First-principles data

monoclinic TaRbSI$_{4}$ in C2 | rVV10 | m$_{e}$*: 0.85 m_0
tetragonal W$_{2}$SrBaO$_{8}$ in I$\bar{4}$ | optPBE-vdW (remark: doubtful) | m$_{e}$*: 2.18 m_0
monoclinic AuCaO$_{2}$ in C2/m | vdW-DF2 | m$_{e}$*: 0.33 m_0
cubic RuZrLiAs in F$\bar{4}$3m | HSE06 | m$_{e}$*: 0.65 m_0
trigonal AlPSnS in P3m1 | rVV10 | m$_{e}$*: 0.17 m_0
Ba2Cu2SSe2 in C2/m | r²SCAN (remark: doubtful) | m$_{e}$*: 0.38 m_0
monoclinic CdZnMg$_{4}$O$_{6}$ in C2/m | HSE06 | m$_{e}$*: 0.31 m_0
orthorhombic Sn$_{4}$SrS$_{5}$ in Immm | HISS+SOC (remark: doubtful) | m$_{e}$*: 0.20 m_0
monoclinic TiZr$_{2}$S$_{3}$H$_{3}$Br$_{3}$ in Cm | LDA | m$_{e}$*: 1.09 m_0
orthorhombic Ba$_{2}$C$_{3}$ in Pnnm | PBEsol | m$_{e}$*: 0.91 m_0
cubic TaAlBa$_{2}$O$_{6}$ in Fm$\bar{3}$m | r²SCAN | m$_{e}$*: 0.93 m_0
CsTlIn2Cl4 in P2/m | AM05 (remark: doubtful) | m$_{e}$*: 0.45 m_0
trigonal SnCa$_{2}$Te$_{3}$ in P$\bar{3}$m1 | PBEsol | m$_{e}$*: 0.42 m_0
tetragonal AuLa$_{2}$LiO$_{2}$Se$_{2}$ in P$\bar{4}$m2 | LDA | m$_{e}$*: 0.25 m_0
LiIn2AlCl6 in Fm-3m | PBEsol | m$_{e}$*: 0.37 m_0
rhombohedral AlGa$_{3}$InAs$_{5}$ in R3m | AK13 | m$_{e}$*: 0.09 m_0
orthorhombic ZnInScSe$_{3}$ in Cmcm | r2SCAN+rVV10 (remark: doubtful) | m$_{e}$*: 0.72 m_0
monoclinic Al$_{2}$SSe$_{2}$ in C2/m | r2SCAN+D4 | m$_{e}$*: 0.51 m_0
monoclinic ThAg$_{2}$Rb$_{2}$O$_{4}$ in C2/m | r2SCAN+D4 | m$_{e}$*: 0.61 m_0
monoclinic Ga$_{2}$Na$_{2}$OSe$_{3}$ in C2 | r²SCAN | m$_{e}$*: 0.26 m_0
monoclinic BiGa$_{2}$Cs$_{2}$AsO in Cm | r²SCAN | m$_{e}$*: 0.26 m_0
CuGa2AsSeS in C2221 | HISS | m$_{e}$*: 0.15 m_0
trigonal PbInScCl$_{6}$ in P312 | PBEsol | m$_{e}$*: 3.20 m_0
NaScCdH₆ in P6̄ | MGGAC | m$_{e}$*: 0.56 m_0
tetragonal CdMg$_{4}$O$_{5}$ in I4/m | WC | m$_{e}$*: 0.29 m_0
CaCu2SiS4 in I-42m | AK13 | m$_{e}$*: 1.31 m_0
B2NP in P-4m2, +0.8% biaxial strain in the (001) plane | PBEsol (remark: doubtful: the gap is so narrow that the bands may be inverted) | m$_{e}$*: 0.24 m_0
Rb2PdCl4 in P4/mmm, on the lattice of K2PdCl4 | optB88-vdW | m$_{e}$*: 0.92 m_0
Li2CdSiSe4 in I-4 | PBEsol | m$_{e}$*: 0.25 m_0
monoclinic TiSrBaSeS$_{3}$ in P2$_{1}$ | r²SCAN | m$_{e}$*: 1.59 m_0
trigonal Ag$_{2}$CaTe$_{2}$ in P$\bar{3}$m1 | SCAN+rVV10 | m$_{e}$*: 0.14 m_0
AgAlSiS4 in I-4 | PBEsol | m$_{e}$*: 0.41 m_0